With r²SCAN+D4, we obtain for a neutral native Se interstitial in Hg₃Zn₅S₅Se₃ (P3m1) (48-atom cell, from the pure elements) an energy of formation of 1.01 eV. With r²SCAN, we obtain for Ti₂MoMn₃ (P4/mmm) a B_0 of 192 GPa. Calculations on K₂SiAsP (Ima2) with r²SCAN yield a hole effective mass (harmonic mean over directions) of 0.932 m_e, an isotropic shear modulus μ (Hill approximation) of 13.03 GPa, a Hill-averaged Young's modulus of 33.32 GPa, an enthalpy of mixing ΔH_mix from the Ibam end members K₂SiP₂ and K₂SiAs₂ of 2.823 meV atom⁻¹, a Voigt-Reuss-Hill Poisson ratio ν_VRH of 0.279 and an aggregate compressional wave velocity V_P of 4.138 km s⁻¹. With HSE, we obtain for Ir replacing Bi (site 2 of 2) in rhombohedral barium bismuth oxide (R-3) (1 in 8) (remark: doubtful: the cell isn't fully relaxed) a computed largest gap near E_F of 0.611 eV, a computed energy gap between occupied and unoccupied states of 0.611 eV, a total magnetic moment per cell of 2 μ_B and a maximum local spin moment of 1.094 μ_B. With r²SCAN, we obtain for the (001) strontium selenite surface (P2₁/m) (18.7 Å film) an ionisation energy of 5.79 eV. Calculations on Nb replacing Ti in TiTaSn₄ (I4/mcm) (1 in 4) with MS0 (remark: doubtful: it includes the strain energy of another functional's geometry) yield an energy of substitution of 0.57 eV. With r²SCAN+D3(BJ), we obtain for Al₂B₄N₅P (R3) an E_f of -0.89 eV atom⁻¹. Calculations on vanadium(IV) selenide (C2/m) with rMS-RPBEl yield a computed bandgap energy of 0.00 eV. Calculations on Ca replacing Cu in SrCu₂O₃ (Cmmm) (1 in 12) with r²SCAN yield an energy of substitution of -3.72 eV. Calculations on the (010) Ge₃Se₂Te surface (P2₁/m) (10.1 Å film) with DFT-LDA yield an ionisation energy of 4.82 eV. With GGA-PBEsol, we obtain for Rb₄Ag₂PAs (Amm2) an E_f of -0.33 eV atom⁻¹. Calculations on MgCdZn₃Te₅ (Imm2) with r²SCAN yield a computed smallest direct gap of 1.754 eV.